DFT results

1. La6Ru2Au in C2/m, #12: r2SCAN unscreened free-electron (Drude) plasma energy 3.03 eV, lowest unscreened intraband plasma energy over electric-field directions 2.88 eV, lowest volume plasmon energy Ep 11.18 eV, negative of the ratio of the real to the imaginary part of the permittivity at 633 nm 0.07, solar absorptance αs (opaque) 40 %, T_lum (film thickness 10 nm) 21 %